r²SCAN+rVV10 run on SiO₂ (amorphous, OH-terminated, rearranged) with Cl substituted for OH at an areal density of 2.8 nm⁻², 1.45 nm² cell (remark: a rebuilt layer, which a real surface needn't reach; one patch of a glass that a learned potential made) finished: vacuum-referenced VBM of the slab's upper half = -8.35 eV, lowest unoccupied state in the upper half of the slab, referenced to the vacuum level = -2.30 eV
r²SCAN+rVV10 run on hydroxylated β-Ga₂O₃(010) slab with terminal and bridging OH densities of 5.8 and 5.8 nm⁻², respectively, plus 4.4 adsorbed HCl per nm², 1.37 nm² cell finished: vacuum-referenced VBM of the slab's upper half = -7.63 eV, lowest unoccupied state in the upper half of the slab, referenced to the vacuum level = -4.52 eV
r²SCAN+rVV10 run on a-HfO₂ (6.7 OH/nm²) with 1.7 HCl/nm² adsorbed, 1.20 nm² cell (remark: one patch of a glass that a learned potential made) finished: vacuum-referenced VBM of the slab's upper half = -6.21 eV, lowest unoccupied state in the upper half of the slab, referenced to the vacuum level = -1.92 eV
HSE06//r²SCAN+rVV10 run on structurally rearranged NH₂- and NH-functionalized amorphous Si₃N₄ that has adsorbed 1.7 HCl molecules per square nanometer, 1.16 nm² cell (remark: a rebuilt layer, which a real surface needn't reach; one patch of a glass that a learned potential made) finished: vacuum-referenced VBM of the slab's upper half = -6.30 eV, lowest unoccupied state in the upper half of the slab, referenced to the vacuum level = -1.06 eV
r²SCAN+rVV10 run on AlN(0001), with NH2 on three in four of the top Al atoms and NH3 on the rest, after replacing 6.0 NH2 per nm² by F, 1.00 nm² cell (remark: the polar slab has an unscreened field) finished: vacuum-referenced VBM of the slab's upper half = -5.73 eV, lowest unoccupied state in the upper half of the slab, referenced to the vacuum level = -1.49 eV